Computed values

Within PBEsol on HSE06 geometries, the W–Al complex ($\mathrm{W_{Hf}}$–$\mathrm{Al_{Hf}}$) in baddeleyite-type HfO$_{2}$ (-1 charge state, S = 1, near-C1 symmetry) is found to have a net spin magnetization summed over all Al sites of 0.01 electrons, a net spin magnetization summed over all Hf sites of 0.11 electrons, a net spin magnetization summed over all O sites of 0.50 electrons and a net spin magnetization summed over all W sites of 1.38 electrons.

the reaction NiCp2(g) + 25/2 O2(g) → Ni(s) + 10 CO2(g) + 5 H2O(g) was studied in ωB97M-V with measured sublimation enthalpies (remark: this method missed its lab check), where its ΔH$_{rxn}$(298 K) equals -55.57 eV.

Within optB88-vdW//rev-vdW-DF2, CH$_{2}$CCHC on Ir(111) with 3.9 preadsorbed O atoms per nm² (surface cell area 1.03 nm²) (remark: the same calculation in rev-vdW-DF2 missed its lab check on clean surfaces) is found to have a coverage-induced change in adsorption energy from the clean surface (positive if weaker) of 0.39 eV.

hexagonal La$_{2}$O$_{3}$(0001) dosed from the pristine state to 5.8 adsorbed HCl per nm² (1.20 nm² surface cell) was studied in r²SCAN+rVV10 (remark: a rebuilt layer, which a real surface needn't reach), where its avg. Bader partial charge prior to modification, surface La binding 2 added Cl equals 2.09 e, its mean net atomic charge (Bader) after modification, surface La with 2 added Cl neighbours equals 2.12 e, its initial mean bond distance to back-bonded O neighbours, intact bonds, for surface La that takes up 2 added Cl equals 2.523 Å and its d$_{bb}$(La–O), mean over intact back bonds, after modification, surface La bonded to 2 added Cl equals 2.565 Å.

An O atom (bonded to 1 In and 2 Ga at 1.85 to 2.09 Å) in a-InGaZnO (In:Ga:Zn = 1:4:1) (quenched, defect-free, sample ID 3) was studied in HSE06 on r²SCAN geometries (remark: such values missed their lab check; a learned potential made the glass), where its ¹⁷O quadrupole coupling C_Q (eQV_zz/h) equals 5.83 MHz.

A substitutional Tc impurity at the Si site ($\mathrm{Tc_{Si}}$) in 4H-CSi in P6$_{3}$mc (4H polytype, charge +1, spin 1, on the quasi-cubic site of Si, about C3v symmetry, nucleus: C with 3 Si at 1.90 Å and 1 Tc at 1.99 Å, 1.99 Å from the atom with the most spin) was studied in r²SCAN on HSE06 geometries, where its Voronoi atomic spin population ρ equals 0.042 electrons.

Vacancy-assisted Li migration in RuTi in Pm$\bar{3}$m (on the Ru sublattice, in a pair with one Ru vacancy) was studied in DFT (r2SCAN) (remark: this method missed its lab check; an upper bound), where its Q at fixed vacancy concentration equals 4.19 eV.

V_O near the a-HfO$_{2}$/a-InGa$_{3}$Zn$_{2}$O$_{8}$ interface (distance from interface 1 into the amorphous InGa$_{3}$Zn$_{2}$O$_{8}$: 1.4 Å) was studied in TASK (remark: one site in one model; one charge is only metastable; includes a wider rearrangement of the stack; a lower structure may be missing; the same calculation in HSE06 missed its lab check), where its E$_{t}$ − E$_{v}$ (+2/+1), a-InGa$_{3}$Zn$_{2}$O$_{8}$ equals 5.33 eV.

Within r²SCAN on HSE06 geometries, the O–W complex ($\mathrm{O_{i}}$–$\mathrm{W_{Hf}}$) in HfO$_{4}$Zr in Pc (polar orthorhombic phase, Hf and Zr in alternate (001) planes, charge -1, spin 1/2, about C1 symmetry, nucleus: Zr with 7 O at 2.05 to 2.28 Å, 3.48 Å from the atom with the most spin) is found to have a Voronoi atomic spin population ρ of 0.012 electrons.

Within r²SCAN ΔSCF on r²SCAN+rVV10 geometries, an In atom (in CH3In; bonded to C, and to 3 O of the surface) of the adsorbed product of the step O-H* + O-InMe2* → (O)2InMe* + CH4 (earlier: InMe3 binds at O-H and loses Me as CH4) on hydroxylated w-ZnO(0001) with a bridging OH coverage of 5.6 nm⁻² (coverage = 0.92/nm2) (remark: its lab check passed, but had no case like this; the slab has an unscreened polarization field; the slab's own field lowers the top's lines by roughly 0.2 eV against the substrate's; its calibration, in a metal, may not carry over; the product may have lower forms) is found to have an In 3d5/2 BE (vs. E$_{vac}$ of the adsorbate-free surface, one-point calibration to experiment) of 447.65 eV.

Within PBE0-D3(BJ)/SMD//B3LYP-D4, the aqueous cleavage of the Si-Si bond of SiH(OSiH3)(SiH3)-SiH3 (a cluster model of silicon's native oxide) by water (helped by NH3) (microsolvated by 3 extra waters, 1 mol/L etchant, associative route) (remark: this method missed its lab check) is found to have a Gibbs free energy of the product complex relative to the separated reactants at 25 °C of -62.5 kJ mol⁻¹.

Within HSE06 on r²SCAN geometries, an In atom (bonded to 5 O; to 4 O without the defect; 2.65 Å from the defect) at interstitial H (charge +1; as a hydroxyl; nearest metals Zn at 2.4 Å, In at 2.7 Å, In at 2.8 Å, In at 3.0 Å and In at 3.5 Å) in amorphous indium-zinc oxide (5:1 In:Zn) (remark: such values missed their lab check, which had only other elements; a learned potential made the glass) is found to have a nuclear quadrupole interaction constant C_Q(¹¹⁵In) of -229 MHz.

The Mg impurity on the (110) surface of Mo in Im$\bar{3}$m (one Mg solute per 8.1 Å of ledge, unreconstructed vicinal (5 4 $\bar{1}$) face with ledges along [1$\bar{1}$1] and terraces 11.5 Å across, energy zero taken as Mg embedded mid-terrace in the top layer, replacing one Mo) was studied in r²SCAN+rVV10 on rescaled PBEsol geometries (remark: not checked against measurements), where its site energy of the solute embedded in the step edge in place of one molybdenum atom equals -0.27 eV, its substitutional site energy at a surface-layer Mo position at the step bottom equals 0.97 eV, its site energy of the solute adsorbed at the step, with a bulk reservoir for the extra molybdenum atom equals -0.49 eV and its E$_{site}$ (solute adatom on the terrace, μ_Mo = E$_{bulk}$ per atom) equals 0.16 eV.

Within r²SCAN+rVV10//rev-vdW-DF2, the reaction MeCpH* → (MeCp)* + H* on Al-terminated D023-ZrAl3(110) (MeCpH: 1-methylcyclopentadiene) (remark: not checked against measurements) is found to have a reaction energy for separately adsorbed reactants and products of -0.39 eV.

Within DFT (PBEsol), N diffusion along the (10-11)[1-210] symmetric tilt grain boundary in hcp Ti (remark: the same calculation in r2SCAN missed its lab check) is found to have an energy penalty for substitutional occupancy by N relative to its most stable state there of 1.43 eV and an energy of interstitial N above the most favourable N configuration there of 0.00 eV.

Within DLPNO-CCSD(T)/CBS//B3LYP-D4 plus ωB97M-V/SMD solvation, the aqueous-phase reaction between Si(CH$_{3}$)$_{2}$(OSiH$_{3}$)(CH$_{2}$CH$_{3}$) and H$_{2}$O forming Si(OH)(CH$_{3}$)$_{2}$(CH$_{2}$CH$_{3}$) and SiH$_{3}$(OH) (solutes in molecular (undissociated) form, 1 M in pure water, implicit solvation only) (remark: checked against only a few measurements) is found to have a reaction Gibbs energy Δ$_{r}$G at 25 °C of 9.9 kJ mol⁻¹.

An ordered alloy with Au on 1 of 16 Cu sites in Cu in Fm-3m (neutral Cu15Au cell of symmetry Im-3m, in tension along [110], other stresses relaxed) was studied in DFT (r2SCAN), where its d(Cu–Cu) (most elongated Cu–Cu bond, tensile strain ε = 8.8%) equals 2.789 Å and its d(Cu–Cu) (most elongated Cu–Cu bond, tensile strain ε = 10%) equals 2.831 Å.

A substitutional Sc impurity at the Pd site ($\mathrm{Sc_{Pd}}$) in Pd$_{2}$Si in P$\bar{6}$2m (most stable of the symmetry-inequivalent sites) was studied in optB86b-vdW on r²SCAN geometries (remark: not checked against measurements), where its solution energy of Sc relative to bulk Sc and bulk Pd equals -0.84 eV.

The band of the B-O stretch of O bonded to B and Si (one mode per cell) at the reacting site after the step O-H* + BCl3 → O-BCl2* + HCl on hydroxylated α-cristobalite SiO$_{2}$(101) (single silanols, 4.9 OH/nm²) (cell area 1.6 nm²) was studied in DFT (PBEsol) (remark: not checked against measurements; the product may have lower forms), where its I$_{IR}$ per cell (E ⊥ surface) equals 390 km/mol.

Ru(CO)$_{5}$* on RuAl(100) (Al-terminated) with 16.1 H per nm² pre-adsorbed (surface cell area 1.61 nm²) was studied in rev-vdW-DF2, where its q$_{ads}$ (Bader) equals -3.86 e, its adsorbate-induced work function change equals -0.19 eV and its highest-frequency harmonic mode of the adsorbate equals 2066 cm⁻¹.

An O atom (bonded to 1 Si at 1.64 Å and 2 Zr at 2.08 to 2.75 Å; 3.5 Å from the defect's centre; 0.9 Å into the amorphous SiO2 from the interface) at interstitial H (charge +1; 2.0 Å into the amorphous SiO2 from the interface) in a stack of amorphous ZrO2 on amorphous SiO2 was studied in hybrid DFT (HSE06) (remark: one small model of the interface), where its net charge on O from ground-state IAO population analysis equals -0.91 e.

Within rev-vdW-DF2//r²SCAN+rVV10, the ligand transfer O* + COCl2 → O-COCl* + Cl*, which hands Cl to a top Al atom (originally bonded to 3 O) on bare amorphous Al2O3 (1.11 nm² cell) (remark: not checked against measurements; one patch of a glass that a learned potential made) is found to have an adsorption energy of the reactant in the initial state, negative when bound of -1.30 eV and a reaction energy from the separated reactants to the product, at the best site found of -2.61 eV.

Within ωB97X-D3(BJ), the gas-phase protolysis SiCl(CH3)(OCH3)2 + CH3OH → SiCl(OCH3)3 + CH4 is found to have an entropy of the singlet transition state relative to the separated reactants at 298 K and 1 bar of -187.1 J/(mol K) and a ΔE$_{ZPE}$ (singlet TS minus separated reactants) of -3.1 kJ mol⁻¹.

C on N's site next to Ca on Al's site in wurtzite AlN in P63mc (charge -1, spin 1/2, about C3v symmetry, nucleus: N with 4 Al at 1.87 to 1.90 Å, 2.86 Å from the atom with the most spin, mean of 3 alike) was studied in r²SCAN on HSE06 geometries, where its ¹⁴N NQCC equals 0.21 MHz and its Voronoi atomic spin population ρ equals 0.045 electrons.

the gas-phase reaction Rh(EtCp)(CO)2 + CH$_{3}$ ⟶ Rh(cyclo[C(CHCH$_{3}$)CHCHCHCH])(CO)$_{2}$ + CH$_{4}$, an abstraction was studied in transition-state theory with Eckart tunneling on r²SCAN-D4//ωB97X-D3(BJ) (remark: not checked against measurements), where its base-10 logarithm of the limiting high-pressure rate constant k$_{∞}$ in cm³ molecule⁻¹ s⁻¹ at 100 °C equals -15.6, its base-10 logarithm of the limiting high-pressure rate constant k$_{∞}$ in cm³ molecule⁻¹ s⁻¹ at 200 °C equals -15.1, its base-10 logarithm of the limiting high-pressure rate constant k$_{∞}$ in cm³ molecule⁻¹ s⁻¹ at 300 °C equals -14.8 and its base-10 logarithm of the limiting high-pressure rate constant k$_{∞}$ in cm³ molecule⁻¹ s⁻¹ at 400 °C equals -14.5.

Within r²SCAN+rVV10, rocksalt MgO with 1 B_Mg and 1 N_O per 16 f.u. (stress-free Cm structure, most stable atomic arrangement found) (remark: not checked against measurements) is found to have an effective CN of B atoms of 3, a maximum displacement of boron atoms from their ideal sites of 1.01 Å, a maximum displacement of oxygen atoms from their ideal sites of 0.30 Å and a maximum displacement of nitrogen atoms from their ideal sites of 0.22 Å.

A substitutional Rh impurity at the N site ($\mathrm{Rh_{N}}$) in HfN in Fm$\bar{3}$m (element-rich limits at μ$_{i}$ = μ$_{i}$(pure element) or where a vacancy formation energy reaches zero, other compounds neglected) was studied in PBEsol on r²SCAN geometries (remark: not checked against measurements), where its heat of solution of bulk rhodium at the Hf-rich limit equals 2.94 eV and its heat of solution of bulk rhodium at the N-rich limit equals 4.84 eV.

Within a mean-field microkinetic model on rev-vdW-DF2 (worse than guessing on published processes), thermal ALD of HfSi on Si-terminated HfSi(210) (axes b < c < a) from HfCp2Cl2, then SiH3N(CH3)2 (doses: 10 Pa for 2 s then 100 Pa for 10 s, with 5 s purges) (remark: this model missed its lab check; the model has no sink for the precursor's carbon, so any that stays limits growth; no growth of HfSi, with solid SiC favoured; that may be false, as this functional puts deposition too far uphill) is found to have a net growth per cycle (GPC) of Hf at 200 °C of 0.00 atoms/nm² and a net growth per cycle (GPC) of Si at 200 °C of 0.00 atoms/nm².

Within transition-state theory on r²SCAN+rVV10, the ligand transfer O* + SiF4 → O-SiF3* + F*, which hands F to a top Y atom (originally bonded to 5 O) on Y$_{2}$O$_{3}$ (bixbyite), (111) surface, no adsorbates (1.94 nm² surface cell) (remark: not checked against measurements; the barrier may be largely the molecule's release from another site; the ligand ends on another atom) is found to have a log10 of the surface reaction rate constant in s⁻¹ at 150 °C, from the adsorbed state of 9.5, a log10 of the surface reaction rate constant in s⁻¹ at 250 °C, from the adsorbed state of 10.3 and a log10 of the surface reaction rate constant in s⁻¹ at 350 °C, from the adsorbed state of 10.8.

Within r²SCAN molecular dynamics, one impact of a neutral 25 eV Ar atom on β-Si$_{3}$N$_{4}$(0001) with 6.0 NH$_{2}$/nm² and 6.0 NH/nm² after substituting Cl for 4.0 NH$_{2}$/nm² (0° off-normal, 0 K slab, initial line of flight 1.45 Å from Cl (0.3 Å above z = 0) and 1.65 Å from H (0.8 Å below), depth z positive into the slab from the outermost host atom) (remark: one trajectory, not a mean) is found to have a depth coordinate of the projectile at time 41.4 fs of -0.10 Å, a depth coordinate of the projectile at time 44.1 fs of 0.00 Å, a depth coordinate of the projectile at time 96 fs of 0.31 Å, a depth coordinate of the projectile at time 159.1 fs of -0.44 Å, a depth coordinate of the projectile at time 202.6 fs of -1.56 Å and a depth coordinate of the projectile at time 262.6 fs of -3.35 Å.

Within HISS, a substitutional Re impurity at the In site ($\mathrm{Re_{In}}$) in bixbyite In$_{2}$O$_{3}$ (indium site having 6 oxygen neighbours, mean distance 2.19 Å, excess of spin-up over spin-down worth 1 μB at charge +3 and 2 μB at charge +2) (remark: this method missed its lab check) is found to have a (+3/+2) thermodynamic transition level above the valence band edge of 1.86 eV and a (+3/+2) thermodynamic transition level below the conduction band edge of 1.69 eV.

aqueous-phase HCl attack cleaving the Sn–N linkage of the SnF$_{3}$-NHSn(OH)$_{3}$ cluster representing an oxidized tin nitride surface (3 more waters included explicitly, 1 mol dm⁻³ etchant with its components already associated, metal first takes up the new ligand) was studied in PBE0-D3(BJ)/SMD//B3LYP-D4 (remark: this method missed its lab check; rough, as its top isn't a saddle; the metal has fewer neighbors than in many solids, so may react far more easily than its film; the metal may hold too few waters; ωB97M-V's barriers on metals are below measured ones; forms with a further bridge, which can be much lower, were left out), where its effective activation Gibbs energy at 25 °C (maximum rise above the lowest preceding minimum, reactants included) equals 90.2 kJ mol⁻¹ and its per-bond log10 TST rate (rate in s⁻¹) for 1 M preassociated etchant at T = 25 °C equals -3.0.